Calculated properties

| Formula | Space group | System | Theory | Result |
|---|---|---|---|---|
| Ga2TeSe | - | sheet | PBEsol+D3(BJ) | calculated band gap 1.62 eV |
| CdLa2Si | Amm2 | (0 1 0) surface plane, slab thickness = 6.8 Å | LDA | density of states within about 0.2 eV of the Fermi energy 1.160 states/eV per atom |
| NiPtFe2 | Pmmm | - | GGA-PBE | magnetization M 1.63 Bohr magnetons per atom |
| ZnCdSSe | P3m1 | (11-20) surface plane, slab thickness = 8.2 Å | PBE0@PBE | electron affinity (EA) 3.55 eV |